## gaseous Rh(C2H4)2, name: bis(ethylene)rhodium
G0W0@ωB97X-D3(BJ)//ωB97X-D3(BJ) results
remark: not checked against measurements
E_B of occupied level 13 (numbered from the HOMO, degenerate levels grouped): 19.3 eV
E_B of occupied level 14 (numbered from the HOMO, degenerate levels grouped): 24.1 eV

## gaseous GeH2Ph, name: dihydrido(phenyl)germanium
G0W0@ωB97X-D3(BJ)//ωB97X-D3(BJ) results
remark: not checked against measurements
E_B of occupied level 13 (numbered from the HOMO, degenerate levels grouped): 16.8 eV
E_B of occupied level 14 (numbered from the HOMO, degenerate levels grouped): 17.9 eV
E_B of occupied level 15 (numbered from the HOMO, degenerate levels grouped): 19.7 eV
E_B of occupied level 16 (numbered from the HOMO, degenerate levels grouped): 23.6 eV
E_B of occupied level 17 (numbered from the HOMO, degenerate levels grouped): 26.4 eV

## gaseous BCl2(OPh), name: dichloro(phenoxy)borane
G0W0@ωB97X-D3(BJ)//ωB97X-D3(BJ) results
E_B of occupied level 13 (numbered from the HOMO, degenerate levels grouped): 16.0 eV
E_B of occupied level 14 (numbered from the HOMO, degenerate levels grouped): 16.2 eV
E_B of occupied level 15 (numbered from the HOMO, degenerate levels grouped): 16.5 eV
E_B of occupied level 16 (numbered from the HOMO, degenerate levels grouped): 17.2 eV
E_B of occupied level 17 (numbered from the HOMO, degenerate levels grouped): 18.7 eV

## gaseous CrOF2, name: difluorooxochromium
G0W0@ωB97X-D3(BJ)//ωB97X-D3(BJ) results
remark: not checked against measurements
E_B of occupied level 13 (numbered from the HOMO, degenerate levels grouped): 16.5 eV
E_B of occupied level 14 (numbered from the HOMO, degenerate levels grouped): 16.7 eV
E_B of occupied level 15 (numbered from the HOMO, degenerate levels grouped): 30.1 eV
E_B of occupied level 16 (numbered from the HOMO, degenerate levels grouped): 30.7 eV
E_B of occupied level 17 (numbered from the HOMO, degenerate levels grouped): 36.2 eV

## gaseous ZrCl3(acac), name: (acetylacetonato)trichlorozirconium
G0W0@ωB97X-D3(BJ)//ωB97X-D3(BJ) results
remark: not checked against measurements
E_B of occupied level 13 (numbered from the HOMO, degenerate levels grouped): 14.2 eV
E_B of occupied level 14 (numbered from the HOMO, degenerate levels grouped): 14.6 eV
E_B of occupied level 15 (numbered from the HOMO, degenerate levels grouped): 15.2 eV
E_B of occupied level 16 (numbered from the HOMO, degenerate levels grouped): 15.2 eV
E_B of occupied level 17 (numbered from the HOMO, degenerate levels grouped): 15.6 eV
E_B of occupied level 18 (numbered from the HOMO, degenerate levels grouped): 15.8 eV

## gaseous HfMe(NMe2), name: (dimethylamido)(methyl)hafnium
G0W0@ωB97X-D3(BJ)//ωB97X-D3(BJ) results
remark: not checked against measurements; the spin-orbit correction may lower a closed shell slightly too much
E_B of occupied level 13 (numbered from the HOMO, degenerate levels grouped): 23.1 eV
E_B of occupied level 14 (numbered from the HOMO, degenerate levels grouped): 27.3 eV

## gaseous (SiMe2O)3, name: hexamethylcyclotrisiloxane
G0W0@ωB97X-D3(BJ)//ωB97X-D3(BJ) results
E_B of occupied level 13 (numbered from the HOMO, degenerate levels grouped): 16.2 eV
E_B of occupied level 14 (numbered from the HOMO, degenerate levels grouped): 18.1 eV

## gaseous NiCl2(NHMe2), name: dichloro(dimethylamine)nickel
G0W0@ωB97X-D3(BJ)//ωB97X-D3(BJ) results
remark: not checked against measurements
E_B of occupied level 13 (numbered from the HOMO, degenerate levels grouped): 12.0 eV
E_B of occupied level 14 (numbered from the HOMO, degenerate levels grouped): 12.4 eV
E_B of occupied level 15 (numbered from the HOMO, degenerate levels grouped): 12.7 eV
E_B of occupied level 16 (numbered from the HOMO, degenerate levels grouped): 13.1 eV
E_B of occupied level 17 (numbered from the HOMO, degenerate levels grouped): 13.5 eV
E_B of occupied level 18 (numbered from the HOMO, degenerate levels grouped): 13.8 eV

## gaseous CoCl2(thf), name: dichloro(tetrahydrofuran)cobalt
G0W0@ωB97X-D3(BJ)//ωB97X-D3(BJ) results
remark: not checked against measurements
E_B of occupied level 13 (numbered from the HOMO, degenerate levels grouped): 12.0 eV
E_B of occupied level 14 (numbered from the HOMO, degenerate levels grouped): 12.8 eV
E_B of occupied level 15 (numbered from the HOMO, degenerate levels grouped): 12.8 eV
E_B of occupied level 16 (numbered from the HOMO, degenerate levels grouped): 13.1 eV
E_B of occupied level 17 (numbered from the HOMO, degenerate levels grouped): 13.2 eV
E_B of occupied level 18 (numbered from the HOMO, degenerate levels grouped): 13.4 eV

## gaseous RuO2H, name: hydridodioxoruthenium
G0W0@ωB97X-D3(BJ)//ωB97X-D3(BJ) results
remark: not checked against measurements
E_B of occupied level 13 (numbered from the HOMO, degenerate levels grouped): 29.9 eV

## gaseous NbF5(PMe3), name: pentafluoro(trimethylphosphine)niobium
G0W0@ωB97X-D3(BJ)//ωB97X-D3(BJ) results
remark: not checked against measurements
E_B of occupied level 13 (numbered from the HOMO, degenerate levels grouped): 16.2 eV
E_B of occupied level 14 (numbered from the HOMO, degenerate levels grouped): 16.7 eV
E_B of occupied level 15 (numbered from the HOMO, degenerate levels grouped): 17.0 eV
E_B of occupied level 16 (numbered from the HOMO, degenerate levels grouped): 18.8 eV
E_B of occupied level 17 (numbered from the HOMO, degenerate levels grouped): 23.4 eV
E_B of occupied level 18 (numbered from the HOMO, degenerate levels grouped): 25.3 eV

## gaseous WOF4(NHMe2), name: (dimethylamine)tetrafluorooxotungsten
G0W0@ωB97X-D3(BJ)//ωB97X-D3(BJ) results
remark: not checked against measurements
E_B of occupied level 13 (numbered from the HOMO, degenerate levels grouped): 17.3 eV
E_B of occupied level 14 (numbered from the HOMO, degenerate levels grouped): 17.5 eV
E_B of occupied level 15 (numbered from the HOMO, degenerate levels grouped): 17.8 eV
E_B of occupied level 16 (numbered from the HOMO, degenerate levels grouped): 18.2 eV
E_B of occupied level 17 (numbered from the HOMO, degenerate levels grouped): 22.3 eV
E_B of occupied level 18 (numbered from the HOMO, degenerate levels grouped): 24.1 eV